Q: What does RPBE//r²SCAN+rVV10 give for the reaction O-Si(SiCl3)Cl2* + Me2NNH2 → O-Si(SiCl3)Cl(NHNMe2)* + HCl (co-reactant's ligand exchange; following O-H* + Si2Cl6 → O-Si(SiCl3)Cl2* + HCl; the grafted Si is bonded to one O of the surface; SiCl3 = trichlorosilyl) on α-cristobalite SiO₂(101) surface with 4.9 single silanol groups/nm² (periodic cell with a 1.63 nm² cross section) (remark: r2SCAN+rVV10 missed its lab check on barriers; a higher saddle may lie on the way; no saddle was found)?
A: The activation energy from the adsorbed state is 0.30 eV.